DFT results

formula, space group, case, method, remark, result
In₃Al₃PAs₅, "P1, No. 1", -, DD-RSH-CAM, -, theoretical largest gap near E_F 1.631 eV; theoretical HOMO-LUMO energy gap ΔE_HL 1.631 eV
RbKLi₂Se₂, "P4mm, No. 99", "As substituting for Se (As_{Se}) (site 2 of 2), sublattice concentration 1/8", HSE06 hybrid DFT, "doubtful: the cells may be in different spin or electronic states, so their differences needn't come from the stated change", theoretical largest gap near E_F 1.582 eV; theoretical HOMO-LUMO energy gap ΔE_HL 0.823 eV
Li2PtH6, Fm-3m, "Cr substituting for Pt, 1 in 8", MACE-MPA-0+D3(BJ) (machine-learned potential), -, substitution energy 3.38 eV
U₃O₈(100) surface, "Cmmm, No. 65", thickness t = 10.4 Å, DFT (PBEsol), -, mean NN distance 2.100 Å; film thickness measured between the outermost atomic centers 9.309 Å; shortest interatomic distance 2.062 Å
In₅PAs₂Sb₂, "Imm2, No. 44", -, r²SCAN+SOC, -, heat of formation -0.31 eV atom⁻¹
KMgCuS₂, "P2/c, No. 13", "neutral antisite Cu on the Mg sublattice (Cu_{Mg}), 40-atom supercell, referenced to the pure elements", r2SCAN meta-GGA, -, formation energy E_f 2.96 eV
Al₄CO₄, "Cmc2₁, No. 36", "H substituting for O (H_{O}) (site 2 of 3), sublattice concentration 1/16", r2SCAN meta-GGA, -, net spin magnetic moment per cell 1 Bohr magnetons; maximum spin magnetic moment on a single atom 0.081 Bohr magnetons
TaNb₂MoC₂, "P3m1, No. 156", -, rev-vdW-DF2, -, D(E) averaged from about 0.4 eV below to about 0.4 eV above E_F 0.391 states/eV per atom